crystal; system; theory; remark; isotropic HFCC for ¹³C [MHz]; dipolar ¹³C hyperfine coupling constant T (A∥ = a_iso + 2T) [MHz]
4H-carborundum; Au_{i}, 4H polytype, charge +2, spin 1/2, about Cs symmetry, nucleus: C with 3 Si at 1.83 to 1.84 Å and 1 Au at 2.10 Å, with the most spin; r2SCAN on HSE06 geometries; in a test radical the isotropic part was over 25% off the all-electron value; 49.7; 33.0